hexagonal scandium (P6$_3$/mmc), slip by 1/3[-1-123] on the (11-22) plane
functional: LDA on r2SCAN geometries
remark: not checked against measurements
unstable SFE with both in-plane and out-of-plane relaxation: 677 mJ/m²

AlN (P63mc), slip by 1/3[-12-10] on (10-10), between atomic planes 1.78 Å apart, under 2% tensile biaxial strain in the plane
functional: HSE06 on r2SCAN geometries
remark: not checked against measurements
γ$_{us}$ (normal relaxation only): 2995 mJ/m²

cubic zinc(II) sulfide (F-43m), slip by 1/2[1-10] on the (111) plane, shuffle set, n = 2×10²⁰ cm⁻³
functional: LDA on r2SCAN geometries
remark: not checked against measurements
γ$_{us}$ (normal relaxation only): 971 mJ/m²

hexagonal indium(III) nitride (P6$_3$mc), slip by 1/3[-12-10] on the (10-10) plane, slip between atomic layers 2.01 Å apart, 3% compression along the plane normal, energies as enthalpies at fixed normal stress
functional: LDA on r2SCAN geometries
remark: not checked against measurements
γ$_{us}$ (normal relaxation only): 1548 mJ/m²

cubic iron monoaluminide (Pm-3m), shear displacement by [001] across the (110) plane
functional: RPBE on r2SCAN geometries
remark: not checked against measurements
γ$_{us}$ (normal relaxation only): 1369 mJ/m²

tetragonal titanium aluminide (P4/mmm), slip by 1/2[1-10] on the (111) plane
functional: r2SCAN
remark: not checked against measurements; a lower, probably false magnetic state was set aside
γ$_{us}$ (normal relaxation only): 990 mJ/m²
position of the unstable stacking fault as a fraction of the slip vector (normal relaxation only): 0.5

cubic rhodium aluminide (Pm-3m), shear displacement by [001] across the (110) plane
functional: PBEsol on r2SCAN geometries
remark: not checked against measurements
γ$_{us}$ (normal relaxation only): 1518 mJ/m²

tetragonal titanium trialuminide (I4/mmm), shear displacement by [100] across the (010) plane, interplanar spacing 1.91 Å at the slip plane
functional: RPBE on r2SCAN geometries
remark: not checked against measurements
γ$_{us}$ (normal relaxation only): 2002 mJ/m²

GaP (P63mc), slip by 1/3[-12-10] on (10-10), between atomic planes 2.22 Å apart
functional: PBEsol on r2SCAN geometries
remark: not checked against measurements
unstable SFE with both in-plane and out-of-plane relaxation: 1289 mJ/m²

cubic beryllium telluride (F-43m), slip by 1/6[11-2] on the (111) plane, twinning-type slip in the glide set, adjacent to an intrinsic stacking fault
functional: r2SCAN
remark: not checked against measurements
unstable stacking fault energy γ$_{usf}$ relative to the perfect crystal, relaxed only along the fault normal: 854 mJ/m²
position of the unstable stacking fault as a fraction of the slip vector (normal relaxation only): 0.5
maximum restoring stress, relaxation along the plane normal only: 12.16 GPa
γ at the end point of the slip curve, zero at the perfect crystal, atoms relaxed only perpendicular to the slip plane: 23.9 mJ/m²

Ru (Fm-3m), slip by 1/6[11-2] on (111), beside an intrinsic fault, as in twinning
functional: PBEsol on r2SCAN geometries
remark: not checked against measurements
unstable stacking fault energy (also relaxed sideways, relative to the perfect crystal): 241 mJ/m²

tetragonal tantalum phosphide (I4$_1$md), shear displacement by [1-10] across the (112) plane, interplanar spacing 1.81 Å at the slip plane
functional: RPBE on r2SCAN geometries
remark: not checked against measurements
γ$_{us}$ (normal relaxation only): 2824 mJ/m²

GaN (P63mc), slip by 1/3[2-1-10] on (0001), in the shuffle set
functional: r2SCAN
remark: not checked against measurements
γ$_{us}$ (normal relaxation only): 2556 mJ/m²
position of the unstable stacking fault as a fraction of the slip vector (normal relaxation only): 0.5
maximum restoring stress, relaxation along the plane normal only: 26.26 GPa

orthorhombic dinickel silicide (Pnma), shear displacement by [010] across the (001) plane, spacing of the two atomic layers either side of the cut: 0.61 Å, lattice constants in the order b < a < c
functional: PBEsol on r2SCAN geometries
remark: not checked against measurements
γ$_{us}$ (normal relaxation only): 1814 mJ/m²

cubic indium(III) antimonide (F-43m), slip by 1/6[11-2] on the (111) plane, slip between the narrowly spaced planes (glide set), biaxial in-plane strain of −2%
functional: HSE06 on r2SCAN geometries
remark: not checked against measurements; the cell has little or no gap
γ$_{us}$ (normal relaxation only): 991 mJ/m²
γ-surface energy at the full slip vector, atoms relaxed only perpendicular to the slip plane: 30.0 mJ/m²

cubic nickel disilicide (Fm-3m), shear displacement by [100] across the (001) plane, interplanar spacing at the slip plane 1.39 Å, 2% biaxial compressive strain in the slip plane
functional: PBEsol on r2SCAN geometries
remark: not checked against measurements
γ$_{us}$ (normal relaxation only): 1632 mJ/m²

cubic copper (Fm-3m), slip by 1/2[110] on the (001) plane
functional: PBEsol on r2SCAN geometries
remark: not checked against measurements
γ$_{us}$ (normal relaxation only): 885 mJ/m²

cubic gallium antimonide (F-43m), slip by 1/2[1-10] on the (111) plane, shuffle-set slip, in-plane biaxial strain of −2% (negative = compressive)
functional: PBEsol on r2SCAN geometries
remark: not checked against measurements
γ$_{us}$ (normal relaxation only): 802 mJ/m²

Re (P63/mmc), slip by 1/3[2-1-10] on (0001)
functional: r2SCAN
remark: not checked against measurements
unstable SFE with both in-plane and out-of-plane relaxation: 657 mJ/m²
position of the unstable stacking fault as a fraction of the slip vector (normal and lateral relaxation): 0.3

hexagonal titanium diboride (P6/mmm), slip by 1/3[2-1-10] on the (01-11) plane, interplanar spacing 1.35 Å at the slip plane
functional: LDA on r2SCAN geometries
remark: not checked against measurements
γ$_{us}$ (normal relaxation only): 5151 mJ/m²

cubic indium(III) phosphide (F-43m), slip by 1/2[1-10] on the (111) plane, shuffle set, free-hole concentration of 10×10²⁰ cm⁻³
functional: r2SCAN
remark: not checked against measurements
unstable SFE with both in-plane and out-of-plane relaxation: 875 mJ/m²
position of the unstable stacking fault as a fraction of the slip vector (normal and lateral relaxation): 0.5

cubic purple gold (Fm-3m), slip by 1/2[1-10] on the (111) plane, glide between the more closely spaced pair of atomic layers, 0.87 Å apart
functional: PBEsol on r2SCAN geometries
remark: not checked against measurements
γ$_{us}$ (normal relaxation only): 2084 mJ/m²

cubic cadmium(II) sulfide (F-43m), slip by 1/2[1-10] on the (111) plane, cut between bilayers, i.e. shuffle set
functional: LDA on r2SCAN geometries
remark: not checked against measurements
γ$_{us}$ (normal relaxation only): 552 mJ/m²

cubic indium(III) arsenide (F-43m), slip by 1/6[11-2] on the (111) plane, glide set, 2% biaxial tensile strain in the slip plane
functional: HSE06 on r2SCAN geometries
remark: not checked against measurements; the cell has little or no gap
γ$_{us}$ (normal relaxation only): 976 mJ/m²
γ-surface energy at the full slip vector, atoms relaxed only perpendicular to the slip plane: 36.1 mJ/m²